First-principles data

According to PBEsol ΔSCF on r2SCAN+rVV10 geometries, a surface Co atom (bonded to 9 Co, and to C of the adsorbate; level with the adsorbate-free surface's top heavy atom; one of 5 alike) beside reacted Pt(MeCp)Me3 (split into C7H10Pt (on Co) and 2 × CH3 (on Co)) on bare Co(0001) (coverage 1.19 per nm²) (remark: its lab check passed, but had no case like this; other products may be lower; about the mean of a spin-split line) has a XPS chemical shift of Co 2p3/2 from the substrate component of -0.13 eV.
According to optB88-vdW//rev-vdW-DF2, SiHF3* dissociation to SiF3* + H* on Si-terminated PtSi(011) (cell axes ordered b < a < c) (remark: the same calculation in rev-vdW-DF2 missed its lab check) has an energy barrier for the surface reaction from the adsorbed initial state of 0.47 eV and an Ea,app (from the gas-phase reactant) of 0.17 eV.
At the scalar-relativistic r2SCAN level, a free pair of neutral cadmium and lanthanum atoms (lowest state found, referenced to the free atoms) (remark: not checked against measurements; r2SCAN's free La atom has a configuration that isn't the lowest in CCSD(T)) shows an interaction energy ΔE_int at 3 Å of -0.448 eV.
According to ωB97M-V//ωB97X-D3(BJ), the gas-phase dissociation SnMe3(NMe2)⁻ → SnMe2(NMe2)⁻ + CH3 (remark: not checked against measurements; the ion is at best metastable) has a dissociation energy (T = 0 K) of 0.63 eV.